First-principles data

Calculations on a rutile cell of 8 TiO2 formula units with substitution of 1 Ba for Ti and 2 F for O (most stable arrangement identified, unstressed, Imm2 (No. 44), ideal rutile frame with a ≤ b) with PBEsol on r2SCAN+rVV10 geometries (remark: this method missed its lab check; the rutile cell is partly reconstructed) yield an optical relative permittivity parallel to a of 5.36, an ε^∞_bb of 5.36 and an ε∞ along c of 5.59.
Calculations on free-standing 2H-MoSe2 monolayer containing Mn_Mo beside V_Se with r2SCAN+rVV10 (remark: a lower bound, as the guest's own compounds aren't counted; not checked against measurements) yield an uncharged-defect formation energy (Mo-rich, μ_Mn from bulk α-Mn) of 2.53 eV and an uncharged-defect formation energy (Se-rich, μ_Mn from bulk α-Mn) of 1.51 eV.
With transition-state theory on rev-vdW-DF2//r2SCAN+rVV10, we obtain for HfCl4 adsorbed on a full inhibitor layer of butanal (bound by butanal → C4H7O* + ½ H2; 6.1 per nm²) on bare (0001) face of cobalt (A = 1.47 nm², P = 10 Pa) (remark: not checked against measurements; with estimated vibrations) a log10(θ) at adsorption-desorption equilibrium for the intact molecule, 250 °C, reactions ignored of -10.5.
With r2SCAN+rVV10, we obtain for the reaction O-H* + Zr(NMe2)4 → O-Zr(NMe2)3* + HNMe2 (Zr(NMe2)4 = tetrakis(dimethylamido)zirconium) at a full inhibitor layer of bis(dimethylamino)dimethylsilane (bound by SiMe2(NMe2)2 + H* → SiC4H12N* + C2H7N; 2.3 per nm²), less one molecule per cell, on hydroxylated m-ZrO2(-111) with 4.5 bridging OH/nm² (simulation cell cross-section 1.33 nm²) a reacting H-N distance at the transition state of 1.40 angstrom, a reacting Zr-O distance at the transition state of 2.81 angstrom, a reacting O-H distance at the transition state of 1.14 angstrom and a reacting Zr-N distance at the transition state of 2.29 angstrom.
With rev-vdW-DF2, we obtain for *Ni(C2H5)Cl + *H → *NiCl + *C2H6 on Ni(111) (remark: this method puts whole depositions too far uphill) a reaction energy with each species adsorbed separately of 0.27 eV.
Calculations on a vacancy–vacancy defect pair (V_O–V_O) in wurtzite ZnO (#186) (charge +1, spin 1/2, about C1 symmetry, nucleus: Zn with 3 O at 1.95 to 1.97 Å, 5.58 Å from the atom with the most spin) with HSE06 (remark: this charge is never the stable one; the isotropic part lacks core polarization) yield a smallest-magnitude principal value of the ⁶⁷Zn hyperfine tensor of 32.9 MHz, a ⁶⁷Zn principal hyperfine coupling constant (intermediate in magnitude) of 33.0 MHz and a largest-magnitude principal value of the ⁶⁷Zn hyperfine tensor of 37.5 MHz.
With HSE06 on r2SCAN+rVV10 geometries, we obtain for Ge-doped Pbcn Hf0.5Zr0.5O2 (18.8 cat.% Ge) (zero stress, one Hf13Zr13Ge6O64 special quasirandom structure (SQS)) (remark: not checked against measurements; the polar phase is strongly distorted) a ΔE_HOMO relative to the polar Pca2_1 phase, aligned at the anions of -0.06 eV and a CBM position referenced to the CBM of the polar Pca21 phase, using anion alignment of 0.33 eV.
With transition-state theory on r2SCAN+rVV10, we obtain for dichlorobis(cyclopentadienyl)hafnium adsorbed on non-crystalline Ta2O5 with 4.7 surface OH groups per square nanometer (simulation cell cross-section 1.27 nm²) (remark: not checked against measurements; one patch of a glass that a learned potential made; the slab has a lower form) a molecular desorption activation energy from the local Arrhenius slope at 250 °C of 1.37 eV, a base-10 logarithm of the Arrhenius A factor for non-dissociative desorption in s⁻¹ at 250 °C of 18.3, a log10 of the rate constant for non-dissociative desorption in s⁻¹ at 150 °C of 2.0, a log10 of the rate constant for non-dissociative desorption in s⁻¹ at 250 °C of 5.1, a log10 of the rate constant for non-dissociative desorption in s⁻¹ at 350 °C of 7.2 and a log10 of the rate constant for non-dissociative desorption in s⁻¹ at 450 °C of 8.7.
Calculations on a surface Si atom (bonded to 3 Si, and to C of the adsorbate; 0.5 Å below the adsorbate-free surface's top heavy atom) beside intact adsorbed CO on unpassivated silicon (100) in the p(2×2) tilted-dimer structure (adsorbed at an areal density of 0.85/nm²) with r2SCAN ΔSCF on r2SCAN+rVV10 geometries yield a BE(Si 2p3/2) relative to E_vac of the surface prior to adsorption (single-line experimental calibration) of 105.09 eV, a Si 2p3/2 BE shift from the substrate signal of 0.85 eV, a Si 2p3/2 CLS in the initial-state approximation, relative to the substrate peak of 0.61 eV and a relaxation contribution to the Si 2p3/2 chemical shift with respect to the substrate peak of 0.24 eV.
With HSE06 (partly with r2SCAN force constants) + T-matrix and Boltzmann transport, we obtain for an interstitial magnesium atom (Mg_i) in ZB GaAs (defects of charge +2 at 1×10²⁰ cm⁻³, 300 K, single-mode relaxation time approximation, no scattering by free electrons or holes) (remark: the same calculation in r2SCAN missed its lab check on dopants that give free carriers; the defect's scattering is probably a little low) a frequency up to which the spectral thermal conductivity integrates to 50% of κ_lat of 1.5 THz and a phonon MFP Λ at κ_cum/κL = 50% of 350 nm.
With B3LYP-D4/C-PCM with no outer waters, we obtain for the aqueous [TeOF2(OH)3]⁻ ion (S = 0 state in an octahedral environment) a length of the O–H bond to the most positive H atom of 0.975 angstrom, a zero point energy EZP of 122.5 kJ mol⁻¹ and a coordination number of the Te center of 6.
With HSE06 on r2SCAN geometries, we obtain for an O atom (bonded to 3 In and 1 Ga; 3.52 Å from the defect) at interstitial H (charge -1; as a hydroxyl; nearest metals Zn at 2.3 Å, Ga at 2.4 Å, In at 2.6 Å, In at 2.6 Å and In at 2.9 Å) in amorphous 10:1:1 indium-gallium-zinc oxide (remark: such values missed their lab check; a learned potential made the glass; it may ionize in a larger cell; metals trap two of the electrons, and in HSE06 such forms are almost never as stable as charge +1; includes a lasting rearrangement of the glass) a NQCC C_Q for ¹⁷O of -3.00 MHz.